PBEsol gives Ge5Te6 (R-3m) a shear modulus of 10 GPa and a Young's modulus of 28 GPa.
r²SCAN gives Hf2Sn (P6_3/mmc) a spin polarisation of the current, negative for the minority spin of 0.00 %, a lowest plasma frequency of any direction of 2.05 eV, a highest plasma frequency of any direction of 3.32 eV, a resistivity times mean free path of 37.1 10⁻¹⁶ Ω m², a resistivity times mean free path, along the best axis of 23.4 10⁻¹⁶ Ω m² and a resistivity times mean free path, along the worst axis of 52.4 10⁻¹⁶ Ω m².
r²SCAN predicts that Ir4La8Pd (I4/mcm) has a density of 9.38 g/cm³, an energy above competing phases of 53 meV/atom, a cohesive energy of 5.61 eV/atom and a states at Fermi level of 0.91 per eV per atom.
HSEsol gives BaCdFSb (P4/nmm) a calculated least direct gap of 0.84 eV, a calculated band gap with spin-orbit coupling of 0.60 eV, a density of 6.47 g/cm³ and an energy above competing phases of -17 meV/atom.